crystal; space group; case; method; remark; highest-frequency Γ mode without LO–TO splitting [1/cm]
HP-SnPdLa; -; +3% [11-20] uniaxial strain; DFT-PBEsol; without LO-TO splitting; 172
monoclinic Zn2Cd4SeS3Te2; C2; -3% isotropic strain within the (001) plane; MACE-MPA-0 (machine-learned potential); without LO-TO splitting; 268